Computed values

Task: estimate the r²SCAN+rVV10 result for a bilayer of H-WSTe (S-W-Te from the bottom) on H-WSTe (Te-W-S from the bottom) in AbA BaB stacking (site order: bottom to top, uppercase = anion) (remark: not checked against measurements).
Answer: perpendicular distance between facing atomic planes of neighbouring layers 3.093 Å, wavenumber of the rigid-layer shear mode 13.3 cm-1 and rigid-layer LBM frequency 27.1 cm-1

Q: What does r²SCAN+rVV10 give for a bilayer of MoSiGeN4 (N-Si-N-Mo-N-Ge-N from the bottom) on MoSi2N4 in AbBcBbA BaAcAaB stacking (stacking sequence read from the bottom up, capital letters denote anions, lattice-matched by strain) (remark: not checked against measurements)?
A: The perpendicular distance between facing atomic planes of neighbouring layers is 2.886 Å, the electrostatic potential offset between vacuum plateaus (top minus bottom) is -580.5 mV, the wavenumber of the rigid-layer shear mode is 24.7 cm-1, the rigid-layer LBM frequency is 34.4 cm-1 and the Δn_e transferred from the lower to the upper layer is 0.00 ×10¹² cm⁻².

Task: estimate the LDA result for AbC/AbC-stacked ZrSSe over SnSe₂ (S, Zr and Se planes from the bottom up) (stacking sequence read from the bottom up, capital letters denote anions, lattice-matched by strain) (remark: not checked against measurements).
Answer: perpendicular distance between facing atomic planes of neighbouring layers 2.845 Å, electrostatic potential offset between vacuum plateaus (top minus bottom) -52.1 mV, wavenumber of the rigid-layer shear mode 15.7 cm-1 and rigid-layer LBM frequency 34.4 cm-1

Q: What does optB86b-vdW give for an antiparallel bilayer of GaSe-type InTe in AbbA BaaB stacking (sites lettered from the bottom, anions in capitals) (remark: not checked against measurements; sensitive to the choice of valence shells)?
A: The perpendicular distance between facing atomic planes of neighbouring layers is 3.290 Å.

Task: estimate the rev-vdW-DF2 result for a bilayer of MoSSe (S-Mo-Se from the bottom) on MoSSe (Se-Mo-S from the bottom) in AbA BcB stacking (under a vertical pressure of 4 GPa, sites lettered from the bottom, anions in capitals) (remark: not checked against measurements; sensitive to the choice of valence shells).
Answer: perpendicular distance between facing atomic planes of neighbouring layers 2.663 Å

Task: estimate the r²SCAN+rVV10 result for a parallel-aligned GaS homobilayer with AbbA-BccB stacking order (4 GPa out-of-plane compression, bottom-to-top site notation, anions capitalized) (remark: not checked against measurements).
Answer: perpendicular distance between facing atomic planes of neighbouring layers 2.768 Å, electrostatic potential offset between vacuum plateaus (top minus bottom) -28.4 mV, wavenumber of the rigid-layer shear mode 28.3 cm-1, rigid-layer LBM frequency 53.3 cm-1, interlayer electrostatic potential difference (top minus bottom, averaged over each layer's atoms) -28.3 mV and Δn_e transferred from the lower to the upper layer 1.52 ×10¹² cm⁻²

Q: What does r²SCAN+rVV10 give for bilayer CaBr₂ in the CdI₂ structure, parallel, AbC AbC stacked (site order: bottom to top, uppercase = anion)?
A: The perpendicular distance between facing atomic planes of neighbouring layers is 3.157 Å, the wavenumber of the rigid-layer shear mode is 15.2 cm-1 and the rigid-layer LBM frequency is 29.2 cm-1.

Q: What does LDA give for antiparallel (AP) GaSe-type AlS bilayer, stacked AbbA BaaB from bottom to top (site order: bottom to top, uppercase = anion) (remark: not checked against measurements)?
A: The perpendicular distance between facing atomic planes of neighbouring layers is 3.104 Å, the wavenumber of the rigid-layer shear mode is 19.8 cm-1 and the rigid-layer LBM frequency is 39.6 cm-1.